First-principles data

Task: estimate the transition-state theory on r2SCAN+rVV10 (no better than guessing on published processes) result for the initial uptake of MoOCl4 with no inhibitor on bare Mo(110) versus amorphous Si2N2O with 1.7 NH2, 3.4 OH and 3.4 NH per nm² (precursor at 10 Pa) (remark: this method missed its lab check on sticking probabilities; first steps on ideal surfaces, not a film's selectivity; one patch of a glass that a learned potential made; the slab has a lower form; this approach missed its lab check on selectivity; uptake on Mo(110) may be too high).
Answer: log10 of the uptake selectivity for Mo(110) over Si₂N₂O (ratio of rates) at 250 °C 0.0, log10 of the uptake selectivity for Mo(110) over Si₂N₂O (ratio of rates) at 400 °C 0.5 and log10 of the uptake selectivity for Mo(110) over Si₂N₂O (ratio of rates) at 550 °C 1.2